- ZnWN2 [P63mc], temperature: 300: DFT (r2SCAN) four-phonon contribution to the total scattering rate of heat-carrying phonons at 300 K (BTE, r2SCAN) 11.1 %, κ-weighted median phonon MFP (r2SCAN, BTE, 300 K) 43.3 nm